Computed values

Compound & Symmetry & Case & Theory & Result \\
\hline
Zn2PBr & I-42d & - & r2SCAN meta-GGA & effective mass of electrons 0.18 mₑ \\
Cs$_2$CaCl$_2$I$_2$ & I4/mmm, tetragonal & uniaxial [100] strain of +3%, laterally clamped & r2SCAN meta-GGA & static dielectric constant κ 6 \\
Sc$_2$Ir & I4/mmm, tetragonal & - & HSE06 hybrid DFT & calculated energy gap 0.0 eV \\
Li$_2$HgGeS$_2$Te$_2$ & C2, monoclinic & - & optPBE-vdW & effective mass of electrons 0.15 mₑ \\